formula  symmetry  theory  remark  energy of mixing ΔE_mix (reference states: SiS2 and GeS2, both in space group P3221) [meV atom⁻¹]
monoclinic SiGe2S6  C2  PBE0  doubtful: it includes the strain energy of another functional's geometry  -1.774